First-principles data

amorphous Al2O3 with 7.2 F per nm², surface Al atom (bonded to F and 4 O, and to O of the adsorbate; 1.7 Å below the adsorbate-free surface's top heavy atom) beside intact adsorbed EtOH, coverage 0.90 per nm² | r²SCAN ΔSCF on r²SCAN+rVV10 geometries (remark: its lab check passed, but had no case like this; one small patch, and a learned potential made the glass; the surface is metastable, as it has a lower form; its calibration, in a metal, may not carry over) | core-level Al 2p3/2 binding energy (from the vacuum level of the adsorbate-free surface, calibrated to one measured line) 81.89 eV